DFT results

RPBE against the same mixture relaxed again run on TmTi31C32 (C2/m), compare: mixture finished: RPBE energy relative to the mixture of competing phases = 25 meV atom⁻¹
RPBE against the same mixture relaxed again run on Ca₅YGe₃ (Imm2), compare: mixture finished: RPBE energy relative to the mixture of competing phases = 51 meV atom⁻¹
RPBE against the same mixture relaxed again run on RbBe2ScAl6V2O18 (R-3m), compare: mixture finished: RPBE energy relative to the mixture of competing phases = 41 meV atom⁻¹
RPBE against the same mixture relaxed again run on Cu3VO4 (I-42m), compare: mixture finished: RPBE energy relative to the mixture of competing phases = 105 meV atom⁻¹
RPBE against the same mixture relaxed again run on Mn3AlC (Pm-3m), compare: mixture finished: RPBE energy relative to the mixture of competing phases = -26 meV atom⁻¹
RPBE against the same mixture relaxed again run on Ca5Te3 (I4/mmm), compare: mixture finished: RPBE energy relative to the mixture of competing phases = 86 meV atom⁻¹
RPBE against the same mixture relaxed again run on Ba₁₀Au₃I₁₇ (P2₁/m), compare: mixture finished: RPBE energy relative to the mixture of competing phases = 30 meV atom⁻¹
RPBE against the same mixture relaxed again run on Ba₄CuNiTi₂O₁₂ (Cm), compare: mixture finished: RPBE energy relative to the mixture of competing phases = 53 meV atom⁻¹
RPBE against the same mixture relaxed again run on PdPtIn₂ (Fm3̄m), compare: mixture finished: RPBE energy relative to the mixture of competing phases = 64 meV atom⁻¹
RPBE against the same mixture relaxed again run on chalcopyrite AuInTe₂, compare: mixture finished: RPBE energy relative to the mixture of competing phases = -14 meV atom⁻¹
RPBE against the same mixture relaxed again run on MgGeV₂O₈ (C2/m), compare: mixture finished: RPBE energy relative to the mixture of competing phases = 32 meV atom⁻¹
RPBE against the same mixture relaxed again run on ScCoRuSi (F4̄3m), compare: mixture finished: RPBE energy relative to the mixture of competing phases = 64 meV atom⁻¹
RPBE against the same mixture relaxed again run on AlB2-type TaB₂ (P6/mmm), compare: mixture finished: RPBE energy relative to the mixture of competing phases = 57 meV atom⁻¹
RPBE against the same mixture relaxed again run on NbV₃O₁₀ (P2₁), compare: mixture finished: RPBE energy relative to the mixture of competing phases = 23 meV atom⁻¹
RPBE against the same mixture relaxed again run on Zn₄₇Cr₁₅Zr₂N₆₄ (Cm), compare: mixture finished: RPBE energy relative to the mixture of competing phases = 15 meV atom⁻¹
RPBE against the same mixture relaxed again run on MnSiAs₂O₆ (P1̄), compare: mixture finished: RPBE energy relative to the mixture of competing phases = 4 meV atom⁻¹
RPBE against the same mixture relaxed again run on CuAl₃₁As₃₁I (R3m), compare: mixture finished: RPBE energy relative to the mixture of competing phases = 27 meV atom⁻¹
RPBE against the same mixture relaxed again run on LaCo₄B (P6/mmm), compare: mixture finished: RPBE energy relative to the mixture of competing phases = 38 meV atom⁻¹
RPBE against the same mixture relaxed again run on LiRh₃Ga₂ (P3̄m1), compare: mixture finished: RPBE energy relative to the mixture of competing phases = -21 meV atom⁻¹
RPBE against the same mixture relaxed again run on Zr₂₁Si₆C₆N₂₂ (P3̄m1), compare: mixture finished: RPBE energy relative to the mixture of competing phases = 38 meV atom⁻¹
RPBE against the same mixture relaxed again run on AlB2 (P6/mmm), compare: mixture finished: RPBE energy relative to the mixture of competing phases = 11 meV atom⁻¹
RPBE against the same mixture relaxed again run on Mn3WN4 (Pmn21), compare: mixture finished: RPBE energy relative to the mixture of competing phases = -47 meV atom⁻¹
RPBE against the same mixture relaxed again run on Ca₆PtGa₂ (P6̄2m), compare: mixture finished: RPBE energy relative to the mixture of competing phases = 37 meV atom⁻¹
RPBE against the same mixture relaxed again run on NiZr₈As₄Te₈ (R3̄m), compare: mixture finished: RPBE energy relative to the mixture of competing phases = 60 meV atom⁻¹